Calculated properties

According to rev-vdW-DF2, an antiparallel bilayer of PtS2 in AbC CbA stacking (under a vertical pressure of 4 GPa, sites lettered from the bottom, anions in capitals) (remark: not checked against measurements; sensitive to the choice of valence shells) has an enthalpy difference ΔH with respect to the AbC AcB stacking order of 326.73 meV per unit cell and a perpendicular distance between facing atomic planes of neighbouring layers of 3.231 Å.